Compound & Symmetry & Case & Method & Remark & Result \\
\hline
SrIr2Zn & R-3m & - & HSE & - & electronic DOS in a window of about ±0.4 eV centered on the Fermi energy 0.491 states/eV per atom \\
FePdTe$_{2}$ & P$\bar{3}$m1, No. 164 & substitutional copper on the palladium site, 1 in every 9 substituted & GGA-PBEsol & doubtful & electronic DOS in a window of about ±0.4 eV centered on the Fermi energy 0.916 states/eV per atom; degree of spin polarisation around E$_{F}$ -7.37 %; cell spin magnetic moment 1.257 μ_B; highest spin moment of any atom 1.200 μ_B \\
Y4AsSe3 & Pm-3m & Lu substituting for Y (next to 2 As and 4 Se), 1 in 16 & AM05+U+SOC & - & electronic DOS in a window of about ±0.4 eV centered on the Fermi energy 0.432 states/eV per atom \\
AlRuZr & P31m, No. 157 & - & r²SCAN & - & electronic DOS in a window of about ±0.4 eV centered on the Fermi energy 0.649 states/eV per atom \\